Ti20Ge9Sb3 (space group Pm, #6)
functional: DFT-r2SCAN
Fermi-level DOS including spin-orbit effects: 0.68 per eV per atom

Ir5Rh3 (space group P4/mmm, #123)
functional: DFT-r2SCAN
Fermi-level DOS including spin-orbit effects: 0.97 per eV per atom
E_coh (SOC): 5.99 eV per atom

Zr2Te3 (space group P2_1/m, #11)
functional: r2SCAN+rVV10
Fermi-level DOS including spin-orbit effects: 0.21 per eV per atom

Sn2Al4La3 (space group C2/m, #12)
functional: DFT-r2SCAN
Fermi-level DOS including spin-orbit effects: 0.35 per eV per atom

Y2Ni3PtSi4 (space group P-4m2)
functional: DFT-r2SCAN
Fermi-level DOS including spin-orbit effects: 0.40 per eV per atom
E_coh (SOC): 5.51 eV per atom

TiAu3Zn2 (space group P4/mmm)
functional: DFT-r2SCAN
Fermi-level DOS including spin-orbit effects: 0.44 per eV per atom

CuPd2W (space group P4/mmm, #123)
functional: DFT-r2SCAN
Fermi-level DOS including spin-orbit effects: 0.47 per eV per atom

InPtMg (space group P-62m, #189)
functional: DFT-r2SCAN
Fermi-level DOS including spin-orbit effects: 0.32 per eV per atom

Pd3NiZrHf2As4 (space group Pm, #6)
functional: DFT-r2SCAN
Fermi-level DOS including spin-orbit effects: 0.09 per eV per atom

LaMg2PtSn (space group I4mm)
functional: DFT-r2SCAN
Fermi-level DOS including spin-orbit effects: 0.45 per eV per atom

Sn4Al2Ba3 (space group C2/m, #12)
functional: DFT-r2SCAN
Fermi-level DOS including spin-orbit effects: 0.07 per eV per atom

SnPd2S3 (space group P-3m1, #164)
functional: DFT-r2SCAN
Fermi-level DOS including spin-orbit effects: 0.45 per eV per atom

Ba4TeSeI2 (space group P2/m)
functional: r2SCAN+rVV10
Fermi-level DOS including spin-orbit effects: 0.46 per eV per atom

Am3YN4 (space group Cmmm, #65)
functional: DFT-r2SCAN
Fermi-level DOS including spin-orbit effects: 0.90 per eV per atom

La4SbP3 (space group Pmmm)
functional: r2SCAN+rVV10
Fermi-level DOS including spin-orbit effects: 0.04 per eV per atom

SnSc2 (space group Cmcm, #63)
functional: DFT-r2SCAN
Fermi-level DOS including spin-orbit effects: 0.68 per eV per atom

BaCaPt2Sn2 (space group P-3m1)
functional: DFT-r2SCAN
Fermi-level DOS including spin-orbit effects: 0.71 per eV per atom

AuPt2Sc (space group I-4m2, #119)
functional: DFT-r2SCAN
Fermi-level DOS including spin-orbit effects: 0.26 per eV per atom

BiAgMg3 (space group P2_1/m, #11)
functional: DFT-r2SCAN
Fermi-level DOS including spin-orbit effects: 0.33 per eV per atom

Al3ZnAu4La2 (space group P-4m2, #115)
functional: DFT-r2SCAN
Fermi-level DOS including spin-orbit effects: 0.57 per eV per atom

Sn2Pd8S (space group Immm, #71)
functional: DFT-r2SCAN
Fermi-level DOS including spin-orbit effects: 0.31 per eV per atom

NbFe2Pt8 (space group C2/m)
functional: DFT-r2SCAN
Fermi-level DOS including spin-orbit effects: 0.67 per eV per atom
E_coh (SOC): 5.56 eV per atom

NbTiHf2C4 (space group P2/m, #10)
functional: DFT-r2SCAN
Fermi-level DOS including spin-orbit effects: 0.21 per eV per atom
E_coh (SOC): 7.64 eV per atom

RhPdTe3 (space group Cmc2_1, #36)
functional: DFT-r2SCAN
Fermi-level DOS including spin-orbit effects: 0.63 per eV per atom